We ran scalar-relativistic r2SCAN on a two-atom system of uncharged Li and Ag in free space (lowest electronic state found, spin-unrestricted) and found that its N↑ − N↓ at 0.35 Å separation is 0.00, its N↑ − N↓ at 0.4 Å separation is 0.00, its N↑ − N↓ at 0.45 Å separation is 0.00, its N↑ − N↓ at 0.5 Å separation is 0.00, its N↑ − N↓ at 0.6 Å separation is 0.00 and its N↑ − N↓ at 0.7 Å separation is 0.00. We ran scalar-relativistic r2SCAN on a two-atom system of uncharged Y and Sn in free space (lowest electronic state found, spin-unrestricted) and found that its N↑ − N↓ at 1.3 Å separation is 1, its N↑ − N↓ at 1.4 Å separation is 1, its N↑ − N↓ at 1.5 Å separation is 1, its N↑ − N↓ at 1.6 Å separation is 1, its N↑ − N↓ at 1.8 Å separation is 1 and its N↑ − N↓ at 2 Å separation is 1. When a two-atom system of uncharged He and Ru in free space (lowest electronic state found, spin-unrestricted) is calculated with scalar-relativistic LDA (remark: unlike r2SCAN's), the N↑ − N↓ at 0.125 Å separation is 0.00, the N↑ − N↓ at 0.15 Å separation is 0.00 and the N↑ − N↓ at 1.8 Å separation is 2. When a two-atom system of uncharged Co and Au in free space (lowest electronic state found, spin-unrestricted) is calculated with scalar-relativistic LDA (remark: unlike r2SCAN's), the N↑ − N↓ at 1 Å separation is 0.00, the N↑ − N↓ at 1.1 Å separation is 0.00 and the N↑ − N↓ at 1.2 Å separation is 2. We ran scalar-relativistic Hartree-Fock on a two-atom system of uncharged F and K in free space (lowest electronic state found, spin-unrestricted) (remark: unlike r2SCAN's) and found that its N↑ − N↓ at 0.125 Å separation is 2, its N↑ − N↓ at 0.15 Å separation is 2, its N↑ − N↓ at 0.2 Å separation is 2, its N↑ − N↓ at 0.25 Å separation is 2, its N↑ − N↓ at 0.3 Å separation is 2 and its N↑ − N↓ at 0.35 Å separation is 2. We ran scalar-relativistic r2SCAN on a two-atom system of uncharged Be and Rh in free space (lowest electronic state found, spin-unrestricted) and found that its N↑ − N↓ at 1.5 Å separation is 1 and its N↑ − N↓ at 1.6 Å separation is 1. We ran scalar-relativistic ωB97M-V on a two-atom system of uncharged Mg and W in free space (lowest electronic state found, spin-unrestricted) (remark: unlike r2SCAN's) and found that its N↑ − N↓ at 0.5 Å separation is 2. We ran scalar-relativistic r2SCAN on a two-atom system of uncharged Zn and Kr in free space (lowest electronic state found, spin-unrestricted) and found that its N↑ − N↓ at 3.25 Å separation is 0.00 and its N↑ − N↓ at 3.5 Å separation is 0.00. We ran scalar-relativistic r2SCAN on a two-atom system of uncharged Sb and W in free space (lowest electronic state found, spin-unrestricted) and found that its N↑ − N↓ at 0.5 Å separation is 3, its N↑ − N↓ at 0.6 Å separation is 1, its N↑ − N↓ at 0.7 Å separation is 1, its N↑ − N↓ at 0.8 Å separation is 1, its N↑ − N↓ at 0.9 Å separation is 1 and its N↑ − N↓ at 1 Å separation is 1. When an isolated pair of neutral Sc and Tc atoms (lowest electronic state found, spin-unrestricted) is calculated with scalar-relativistic CCSD(T) (remark: unlike r2SCAN's), the N↑ − N↓ at 0.4 Å separation is 2 and the N↑ − N↓ at 1.6 Å separation is 0.00. We ran scalar-relativistic r2SCAN on a two-atom system of uncharged Ge and Au in free space (lowest electronic state found, spin-unrestricted) and found that its N↑ − N↓ at 1.5 Å separation is 1, its N↑ − N↓ at 1.6 Å separation is 1, its N↑ − N↓ at 1.8 Å separation is 1, its N↑ − N↓ at 2 Å separation is 1 and its N↑ − N↓ at 2.2 Å separation is 1. We ran scalar-relativistic r2SCAN on a two-atom system of uncharged Co and Ta in free space (lowest electronic state found, spin-unrestricted) and found that its N↑ − N↓ at 0.3 Å separation is 4, its N↑ − N↓ at 0.35 Å separation is 4, its N↑ − N↓ at 0.4 Å separation is 4, its N↑ − N↓ at 0.45 Å separation is 4, its N↑ − N↓ at 0.5 Å separation is 4 and its N↑ − N↓ at 0.6 Å separation is 4. We ran scalar-relativistic r2SCAN on an isolated pair of neutral Be and Ta atoms (lowest electronic state found, spin-unrestricted) and found that its N↑ − N↓ at 1.6 Å separation is 1, its N↑ − N↓ at 1.8 Å separation is 5, its N↑ − N↓ at 2 Å separation is 5 and its N↑ − N↓ at 2.2 Å separation is 5. We ran scalar-relativistic r2SCAN on a two-atom system of uncharged K and As in free space (lowest electronic state found, spin-unrestricted) and found that its N↑ − N↓ at 0.5 Å separation is 4, its N↑ − N↓ at 0.6 Å separation is 4, its N↑ − N↓ at 0.7 Å separation is 4, its N↑ − N↓ at 0.8 Å separation is 2, its N↑ − N↓ at 0.9 Å separation is 0.00 and its N↑ − N↓ at 1 Å separation is 0.00. We ran scalar-relativistic LDA on a two-atom system of uncharged Ca and Cr in free space (lowest electronic state found, spin-unrestricted) (remark: unlike r2SCAN's) and found that its N↑ − N↓ at 1.6 Å separation is 2 and its N↑ − N↓ at 2.2 Å separation is 4. We ran scalar-relativistic r2SCAN on a two-atom system of uncharged N and In in free space (lowest electronic state found, spin-unrestricted) and found that its N↑ − N↓ at 1 Å separation is 0.00, its N↑ − N↓ at 1.1 Å separation is 0.00, its N↑ − N↓ at 1.2 Å separation is 0.00, its N↑ − N↓ at 1.3 Å separation is 0.00, its N↑ − N↓ at 1.4 Å separation is 0.00 and its N↑ − N↓ at 1.5 Å separation is 0.00. When a two-atom system of uncharged Fe and Au in free space (lowest electronic state found, spin-unrestricted) is calculated with scalar-relativistic LDA (remark: unlike r2SCAN's), the N↑ − N↓ at 0.6 Å separation is 1, the N↑ − N↓ at 1.5 Å separation is 3 and the N↑ − N↓ at 1.6 Å separation is 3. We ran scalar-relativistic LDA on a two-atom system of uncharged Pt and Pb in free space (lowest electronic state found, spin-unrestricted) (remark: unlike r2SCAN's) and found that its N↑ − N↓ at 0.5 Å separation is 2 and its N↑ − N↓ at 1.5 Å separation is 0.00. We ran scalar-relativistic r2SCAN on a two-atom system of uncharged O and Te in free space (lowest electronic state found, spin-unrestricted) and found that its N↑ − N↓ at 0.2 Å separation is 0.00, its N↑ − N↓ at 0.25 Å separation is 0.00, its N↑ − N↓ at 0.3 Å separation is 0.00, its N↑ − N↓ at 0.35 Å separation is 0.00, its N↑ − N↓ at 0.4 Å separation is 0.00 and its N↑ − N↓ at 0.45 Å separation is 2. When a two-atom system of uncharged Ca and Y in free space (lowest electronic state found, spin-unrestricted) is calculated with scalar-relativistic MP2 (remark: unlike r2SCAN's), the N↑ − N↓ at 0.7 Å separation is 1, the N↑ − N↓ at 0.8 Å separation is 1, the N↑ − N↓ at 2 Å separation is 1, the N↑ − N↓ at 2.6 Å separation is 3 and the N↑ − N↓ at 2.8 Å separation is 3. When a two-atom system of uncharged Sc and W in free space (lowest electronic state found, spin-unrestricted) is calculated with scalar-relativistic ωB97M-V (remark: unlike r2SCAN's), the N↑ − N↓ at 1.6 Å separation is 3. When a two-atom system of uncharged V and In in free space (lowest electronic state found, spin-unrestricted) is calculated with scalar-relativistic ωB97M-V (remark: unlike r2SCAN's), the N↑ − N↓ at 2.4 Å separation is 4. We ran scalar-relativistic LDA on a two-atom system of uncharged Sc and In in free space (lowest electronic state found, spin-unrestricted) (remark: unlike r2SCAN's) and found that its N↑ − N↓ at 2.2 Å separation is 2. We ran scalar-relativistic r2SCAN on a two-atom system of uncharged Mn and Hg in free space (lowest electronic state found, spin-unrestricted) and found that its N↑ − N↓ at 0.3 Å separation is 1, its N↑ − N↓ at 0.35 Å separation is 1, its N↑ − N↓ at 0.4 Å separation is 1, its N↑ − N↓ at 0.45 Å separation is 1, its N↑ − N↓ at 0.5 Å separation is 1 and its N↑ − N↓ at 0.6 Å separation is 3. When a two-atom system of uncharged Ar and W in free space (lowest electronic state found, spin-unrestricted) is calculated with scalar-relativistic r2SCAN, the N↑ − N↓ at 0.7 Å separation is 2, the N↑ − N↓ at 0.8 Å separation is 2, the N↑ − N↓ at 0.9 Å separation is 2, the N↑ − N↓ at 1 Å separation is 2, the N↑ − N↓ at 1.1 Å separation is 0.00 and the N↑ − N↓ at 1.2 Å separation is 2. We ran scalar-relativistic Hartree-Fock on a two-atom system of uncharged Ga and Sr in free space (lowest electronic state found, spin-unrestricted) (remark: unlike r2SCAN's) and found that its N↑ − N↓ at 1.5 Å separation is 3 and its N↑ − N↓ at 1.6 Å separation is 3. When an isolated pair of neutral F and Os atoms (lowest electronic state found, spin-unrestricted) is calculated with scalar-relativistic ωB97M-V (remark: unlike r2SCAN's), the N↑ − N↓ at 0.6 Å separation is 1. We ran scalar-relativistic r2SCAN on a two-atom system of uncharged Mg and Ta in free space (lowest electronic state found, spin-unrestricted) (remark: spin-contaminated, so the true ground state's may differ) and found that its N↑ − N↓ at 1.8 Å separation is 5. We ran scalar-relativistic CCSD(T) on a two-atom system of uncharged C and Mg in free space (lowest electronic state found, spin-unrestricted) (remark: unlike r2SCAN's) and found that its N↑ − N↓ at 1.1 Å separation is 0.00. When an isolated pair of neutral Ag and Hf atoms (lowest electronic state found, spin-unrestricted) is calculated with scalar-relativistic r2SCAN, the N↑ − N↓ at 0.9 Å separation is 3, the N↑ − N↓ at 1 Å separation is 3, the N↑ − N↓ at 1.1 Å separation is 3, the N↑ − N↓ at 1.2 Å separation is 3, the N↑ − N↓ at 1.3 Å separation is 3 and the N↑ − N↓ at 1.4 Å separation is 3. We ran scalar-relativistic ωB97M-V on a two-atom system of uncharged Ti and Os in free space (lowest electronic state found, spin-unrestricted) (remark: unlike r2SCAN's) and found that its N↑ − N↓ at 0.3 Å separation is 2 and its N↑ − N↓ at 0.35 Å separation is 2. We ran scalar-relativistic r2SCAN on a two-atom system of uncharged Ti and Zn in free space (lowest electronic state found, spin-unrestricted) and found that its N↑ − N↓ at 1.8 Å separation is 4, its N↑ − N↓ at 2 Å separation is 4, its N↑ − N↓ at 2.2 Å separation is 4 and its N↑ − N↓ at 2.4 Å separation is 4.